Simulation summary

compound & space group & functional & result \\
\hline
LuGdO2Se & Cmce & r2SCAN meta-GGA & largest atomic moment 6.84 μB; magnetisation 0.00 T; lead of parallel spins over the best other order -3 meV per magnetic atom \\
Os3Ni2Hf3B2 & Pmc21 & r2SCAN meta-GGA & largest atomic moment 0.23 μB; magnetisation 0.03 T; size of the spin polarisation at Fermi level 15 %; lead of parallel spins over the best other order 1 meV per magnetic atom \\